First-principles data

monoclinic HfO2 (P21/c), Al on Hf's site next to Ba on Hf's site
functional: HSE06
binding energy (positive if they attract) (Fermi level at mid-gap): 0.58 eV
binding energy (positive if they attract) (Fermi level at the conduction band's bottom): 0.58 eV